DFT results

At the derived from HSE06, and from the study of a defect (r2SCAN, against HSE06's band edges) level, interstitial H in BaTa2O6 (Pbam) shows a formation energy of H⁺ at hydrogen's donor level of 1.79 eV.
At the derived from HSE06, and from the study of a defect (r2SCAN, against HSE06's band edges) level, H in an interstitial position in monazite NdVO4 (remark: 4f levels left out) shows a formation energy of H⁺ at hydrogen's donor level of 1.42 eV.
At the derived from HSE06, and from the study of a defect (r2SCAN, against HSE06's band edges) level, H in an interstitial position in orthorhombic calcium tantalum oxide CaTa2O6 (Pmc21) shows a formation energy of H⁺ at hydrogen's donor level of 1.73 eV.
According to derived from HSE06, and from a hydrogen-like model (on r2SCAN's band mass), and from the study of a defect (r2SCAN, against HSE06's band edges), H in an interstitial position in orthorhombic rubidium gallium oxide RbGa3O5 (Pmma) has a formation energy of H⁺ at hydrogen's donor level of 1.73 eV.